| Formula | Space group | Case | Theory | Remark | Mo 3d core-level shift relative to the perfect crystal [eV] |
|---|---|---|---|---|---|
| molybdenite (MoS2) | P63/mmc, no. 194 | N-H pair (N_{S}–H_{i}), 2H polytype, at the measured lattice, charge 0, atom: Mo with 1 N at 2.09 Å and 5 S at 2.40 to 2.41 Å, 2.1 Å from the defect | PBEsol ΔSCF on r2SCAN geometries | such values missed their lab check, which had only other elements | 0.07 |